DFT results

compound & space group & system & method & remark & result \\
\hline
Cr(CO)$_{6}$ on Ru(0001) bearing a (2×2) quarter layer of O at hcp sites & - & molecular adsorption, coverage 0.99 nm⁻² & r2SCAN+rVV10 & at best metastable, as a reacted form is lower in r2SCAN+rVV10 & net QTAIM charge of the adsorbate -1.30 e; Δφ upon adsorption -0.09 eV \\
single molybdenum adatom at an A-type step, with its square microfacet, on Rh(111) & - & - & transition-state theory on PBEsol & the same calculation in r2SCAN+rVV10 missed its lab check on barriers; the adatom is metastable, as it's lower once it enters or rearranges the surface & k$_{terrace}$ per path for hopping (T = 25 °C) 73000 s⁻¹; k$_{terrace}$ per path for hopping (T = 100 °C) 2.6e+06 s⁻¹; k$_{terrace}$ per path for hopping (T = 250 °C) 1.5e+08 s⁻¹; k$_{terrace}$ per path for hopping (T = 400 °C) 1.4e+09 s⁻¹ \\
NH* → H* + N* on NH-precovered Mo(110) (7.1 NH/nm²) & - & A = 1.12 nm² & RPBE//rev-vdW-DF2 & not checked against measurements; the layer rearranges into a higher form than its reference, and a lower one may exist; the layer has a lower arrangement that the search missed; the search may have missed a lower arrangement of the layer & reaction energy with each species adsorbed separately -0.16 eV \\
zinc-blende GaP & F$\bar{4}$3m, No. 216 & P-on-Ga antisite defect (P$_{Ga}$), charge 0, atom: P with 3 Ga at 2.32 Å, 2.2 Å from the defect & r2SCAN & - & QTAIM atomic charge of P in the ground state -0.76 e; change in P Bader charge relative to the perfect crystal 0.04 e \\
reaction SiCH3* → CH3* + Si* on NiSi2(111) & - & - & non-spin-polarized r2SCAN+rVV10//rev-vdW-DF2 in VASP & the same calculation in rev-vdW-DF2 missed its lab check; these minima needn't be the lowest & intrinsic forward barrier from the minimum immediately before the transition state 1.016 eV; reverse barrier from the local minimum just after the transition state 0.866 eV \\
isolated neutral Br–Rh atom pair & - & lowest electronic state found, positive when Rh carries the partial positive charge & scalar-relativistic r2SCAN & - & net electric dipole at a pair distance of 0.3 Å -2.20 D; net electric dipole at a pair distance of 0.45 Å -1.67 D; net electric dipole at a pair distance of 0.5 Å -1.09 D; net electric dipole at a pair distance of 0.6 Å -1.30 D; net electric dipole at a pair distance of 0.7 Å -1.62 D; net electric dipole at a pair distance of 0.8 Å -1.14 D \\
amorphous oxide with a metal composition of In:Ga:Zn = 1:3:6 & - & O atom (bonded to 1 In, 1 Ga and 2 Zn at 1.88 to 2.25 Å), defect-free, melt-quenched sample 2 & LAK on r2SCAN geometries & such values missed their lab check; a learned potential made the glass & C_Q(¹⁷O) -2.11 MHz \\
ordered Hf$_{0.5}$Zr$_{0.5}$O$_{2}$ & Pc, No. 7 & C atom occupying an O lattice site (C$_{O}$), polar orthorhombic phase, Hf and Zr in alternate (001) planes, charge +3, spin 1/2, on the O site with 2 Hf and 2 Zr at a mean 2.19 Å, about C1 symmetry, nucleus: O with 2 Zr at 2.12 to 2.30 Å and 2 Hf at 2.12 to 2.33 Å, 2.76 Å from the atom with the most spin & r2SCAN on HSE06 geometries & in a test radical the isotropic part was over 25% off the all-electron value & isotropic ¹⁷O hyperfine constant A$_{iso}$ -15.1 MHz; ¹⁷O anisotropic HFCC A$_{aniso}$ (A∥ = A$_{iso}$ + 2A_aniso) -4.90 MHz \\
elementary step CH$_{3}$NH* → CH$_{3}$* + NH* on θ-CuAl$_{2}$(001) with Al termination & - & - & optB88-vdW//rev-vdW-DF2 & the same calculation in rev-vdW-DF2 missed its lab check & E$_{a}$ from the adsorbed reactant 1.76 eV \\
dissociation of adsorbed SiFI into adsorbed SiI and an adsorbed F atom on Ni-terminated δ-Ni$_{2}$Si(100) (axes b < a < c) & - & - & harmonic transition-state theory on rev-vdW-DF2 & this method missed its lab check on barriers; an adsorbate has partly split & 200 °C forward rate constant, log10(k/s⁻¹) -0.9; 300 °C forward rate constant, log10(k/s⁻¹) 1.4; 400 °C forward rate constant, log10(k/s⁻¹) 3.1 \\
gaseous Ti(SiH3)4 & - & name: tetrakis(silyl)titanium & r2SCAN-D4//ωB97X-D3(BJ) & not checked against measurements & ionization energy without geometry relaxation 8.47 eV; IP_ad (cation rearranges during geometry optimization) 5.42 eV; vertical electron affinity (VEA) 2.39 eV; electron affinity (adiabatic) 2.80 eV; vertical detachment energy of the anion 2.97 eV \\
gas-phase reaction CH3NHCH2CH2N(CH3)CH3 → CH3N(CH2)CH3 + CH3NHCH2 & - & - & a collision-limit estimate on r2SCAN-D4//PBE0-D3(BJ) with Lindemann falloff & not checked against measurements & upper-limit log10 k (k in s⁻¹) at 300 °C with 100 Pa of N$_{2}$ as bath gas -3.5 \\